First-principles data

When a surface Ti atom (bonded to 7 Si, and to F of the adsorbate; 0.1 Å above the adsorbate-free surface's top heavy atom) beside reacted SF4 (split into S (on Si and Ti), 3 × F (on Ti) and F (on Si and Ti)) on clean C54-TiSi2(001) (adsorbate coverage of 0.64 per nm²) is calculated with r²SCAN+rVV10 (remark: the thin slab distorts; the surface is metastable, as it has a lower form; other products may be lower), the minimum bond distance r_min(Ti–Si) is 2.65 Å, the largest bonded Ti–Si distance is 2.90 Å and the d(Ti–F_ads) is 1.80 Å.